{"compound": "a bilayer of WSSe (Se-W-S from the bottom) on WSSe (S-W-Se from the bottom) in AbA AbA stacking", "system": "under a vertical pressure of 4 GPa, sites lettered from the bottom, anions in capitals", "method": "LDA", "remark": "not checked against measurements", "relative stacking enthalpy (AbA BcB set to zero) [meV per unit cell]": 197.10, "perpendicular distance between facing atomic planes of neighbouring layers [Å]": 3.407}